DFT results

## PaHg3Se2Br6 (C2/m, No. 12)
r2SCAN+rVV10 results
effective mass of holes at 11° to the a-axis: 3.6 m_0
effective mass of holes in the b direction: 3.8 m_0
hole effective mass at 11° from the normal to the ab plane: 20 m_0